[rev-vdW-DF2//r2SCAN+rVV10] hydroxylated rutile SnO2(110), with 4.7 terminal OH and 4.7 bridging OH per nm², after replacing 9.3 OH per nm² by F, removal of one surface atom as SnF4(g), A = 1.29 nm² per surface cell (remark: not checked against measurements; an upper bound; sensitive to the slab's thickness): ΔE_removal at the most favorable site found, with any ligands drawn from the surface = 5.96 eV